crystal	space group	theory	remark	energy of mixing from BiSbO4 and BiTaO4 in the Cmmm structure [meV/atom]
Bi2TaSbO8	Immm	MACE-MPA-0 (machine-learned potential)	doubtful: the cell and its end members may not have kept one structure	8.940